Computed values

PBE0-D3(BJ) run on gas-phase reaction Zr(NH2)2(NMe2)2 → Zr(NH2)2(NMe2) + NMe2 finished: d_reactant(Zr-N), leaving ligand = 2.043 angstrom, total bond order to the leaving ligand (Wiberg-Mayer analysis) = 0.95, k_rel (relaxed force constant) of the bond undergoing dissociation = 273 N/m, total Bader charge of the departing ligand in the reactant complex = -0.59 e, ΔE_elec for dissociation into unrelaxed fragments = 387 kJ/mol